a mean-field microkinetic model on optB88-vdW//rev-vdW-DF2 (worse than guessing on published processes) run on thermal ALD of Rh on Rh(100) from [RhCl(CO)2]2, then Si2H6, doses: 10 Pa for 2 s then 100 Pa for 10 s, with 5 s purges (remark: this model missed its lab check; the model has no sink for the precursor's carbon, so any that stays limits growth; some by-products' volatility is assumed; unlimited, CVD-like growth from an endless supply of gas, with solid Rh2Si favoured; growth counts as unlimited only by its amount, and may be saturated) finished: net Rh growth per cycle (200 °C) = 31 atoms/nm²